DFT results

When orthorhombic Be3La2As2P2 (Amm2, #38) is calculated with AM05 (remark: doubtful: it includes the strain energy of another functional's geometry), the enthalpy of formation is -0.57 eV/atom.

When cubic RuRh3 (Pm-3m, #221) is calculated with DFT (PBE), the enthalpy of formation is 0.03 eV/atom.